Simulation summary

r²SCAN+rVV10 with HSE06 band edges run on ZnTe, Rh_{Zn} (remark: a charge may not be stable) finished: lowest stable charge state = -2 e
DD-RSH-CAM run on Mg3CdTe4 [P-43m], As on Te's site, an ordered alloy (remark: a further charge may be stable; this method missed its lab check) finished: lowest stable charge state = -1 e
DD-RSH-CAM run on Dy2O3 [Ia-3], interstitial Au (remark: a lower state may be missing; the carriers may be the host's own; a further charge may be stable; this method missed its lab check) finished: lowest stable charge state = -1 e
DD-RSH-CAM run on Zn₂SnO₄ [P4₁22, #91], La_{Sn} (remark: this method missed its lab check) finished: lowest stable charge state = -1 e
hybrid DFT (HSE06) run on rhombohedral LaAlO₃, Co_{Al} (remark: this method missed its lab check) finished: lowest stable charge state = -2 e
DD-RSH-CAM run on Al8SbAs7 [F-43m], Bi on Al's site, an ordered alloy, on the 16e site with 4 As neighbours at a mean 2.48 Å finished: lowest stable charge state = 0.00 e
r²SCAN with HSE06 band edges run on MgZn₇Se₈ [F4̄3m, #216], Rh_{Mg}, alloy with ordered site occupancies finished: lowest stable charge state = -1 e
hybrid DFT (HSE06) run on rhombohedral LiNbO₃ [R3c, #161], vanadium at the Nb position (remark: a charge may not be stable; a further charge may be stable; this method missed its lab check) finished: lowest stable charge state = -3 e
DD-RSH-CAM run on Bi₃SbTe₆ [R3̄m, #166], Taᵢ, alloy with ordered site occupancies (remark: a lower state may be missing; a further charge may be stable; this method missed its lab check) finished: lowest stable charge state = 0.00 e
DD-RSH-CAM run on Si2CN4 [Aea2], Rh on Si's site (remark: a charge may not be stable; the carriers may be the host's own; a further charge may be stable) finished: lowest stable charge state = -5 e
r²SCAN with HSE06 band edges run on orthorhombic YF₃, Arᵢ (remark: the carriers may be the host's own; a lower state may be missing; a charge may not be stable; a further charge may be stable) finished: lowest stable charge state = -4 e
hybrid DFT (HSE06) run on rhombohedral BaTiO₃, Moᵢ (remark: a lower state may be missing; a further charge may be stable; this method missed its lab check) finished: lowest stable charge state = -1 e
dielectric-dependent range-separated hybrid r²SCAN run on free-standing 2H-MoTe₂ monolayer with an adsorbed Li atom (remark: a charge is only barely stable) finished: most negative stable charge state = -1 e
hybrid DFT (HSE06) run on Al₇BN₈ [Cm, #8], Gd_{Al}, ordered compound, not a random alloy, Wyckoff site 4b, 4 × N at d_avg = 1.90 Å (remark: the carriers may be the host's own; a charge may not be stable; a further charge may be stable) finished: lowest stable charge state = -2 e